* Nb₂TiSnS₄Se₄ (C2/m, No. 12): LDA formation energy -0.90 eV per atom
* ScInZnSe₃ (P2₁/m, No. 11): TASK electron effective mass 0.96 electron masses
* BaIrNiCu (R3m): HSE06 (remark: doubtful: it includes the strain energy of another functional's geometry) formation energy -0.06 eV per atom
* Cu₆ZnGa (P6̄m2, No. 187), Li_Ga center, 1 out of 6: r²SCAN+SOC (remark: doubtful: it includes the strain energy of another functional's geometry) substitution energy 0.41 eV
* MoCuAl₄ (P4/mmm, No. 123), (101) facet, t_film = 16.9 Å: HSE06 work function 4.31 eV
* indium zinc sulfide (ZnIn₂S₄), neutral Vac_Zn center in a sheet, 28-atom simulation cell: LDA (remark: doubtful: the moment doesn't fit the electron count, so bands are partly filled on this k-mesh) net spin moment of the cell 1.778 μB, largest spin moment on one atom 0.565 μB
* CdTiN₂ (Pna2₁, No. 33): AM05 (remark: doubtful: it includes the strain energy of another functional's geometry) formation energy -0.67 eV per atom
* ZnIn2GeO6 (R3): DSH theoretical widest gap near the Fermi level 4.369 eV, theoretical gap between filled and empty levels 4.369 eV
* TaRu₃ (R3̄m, No. 166), (0001) facet, t_film = 21.9 Å: PBEsol theoretical band gap 0.00 eV
* RbAg₂Cl₃ (Immm, No. 71), (010) facet, t_film = 8.2 Å: LDA (remark: doubtful: it includes the strain energy of another functional's geometry) surface energy 0.27 J/m²
* β-B₃Si, Be_B center (site 1 of 4), 1 out of 48: mBEEF net spin moment of the cell 0.998 μB, largest spin moment on one atom 0.099 μB
* TiTa₂Ru₄Al, (110)-cut slab, ~9 Å thick: LDA density of states within about 0.2 eV of the Fermi level 0.579 states/eV per atom